Computed values

At the r2SCAN level, ordered Sr0.8Ca0.2Mg (P4/mmm, tetragonal) shows a mean Sr Bader volume of 25.6 Å³, a mean Ca Bader volume of 18.9 Å³ and a mean Mg Bader volume of 47.4 Å³.

According to r2SCAN, Zn11Ga17Al intermetallic (Cm, monoclinic) has a mean Zn Bader volume of 15.4 Å³, a mean Ga Bader volume of 17.9 Å³ and a mean Al Bader volume of 12.2 Å³.

According to r²SCAN+rVV10, C11H9CeN2O7 (P-1, triclinic) has a mean N Bader volume of 14.1 Å³, a mean H Bader volume of 4.8 Å³, a mean Ce Bader volume of 17.0 Å³, a mean C Bader volume of 8.3 Å³ and a mean O Bader volume of 15.7 Å³.

At the r2SCAN level, W9CoAl3C3 (P63/mmc) shows a mean W Bader volume of 16.4 Å³, a mean Co Bader volume of 18.1 Å³, a mean Al Bader volume of 5.6 Å³ and a mean C Bader volume of 9.5 Å³.

According to r2SCAN, the rhodium zinc arsenide Rh6Zn5As (Immm, orthorhombic) has a mean Rh Bader volume of 15.8 Å³, a mean Zn Bader volume of 10.5 Å³ and a mean As Bader volume of 13.0 Å³.

According to r2SCAN, Sr4AgSn3 (Pmm2) has a mean Sr Bader volume of 23.2 Å³, a mean Ag Bader volume of 41.7 Å³ and a mean Sn Bader volume of 47.4 Å³.

According to r2SCAN, Ta4GeC2 (Cmcm, orthorhombic) has a mean Ta Bader volume of 13.4 Å³, a mean Ge Bader volume of 18.9 Å³ and a mean C Bader volume of 11.6 Å³.

According to r2SCAN, Ti3Pd4Au2 intermetallic (P-1, triclinic) has a mean Ti Bader volume of 10.0 Å³, a mean Pd Bader volume of 17.7 Å³ and a mean Au Bader volume of 20.0 Å³.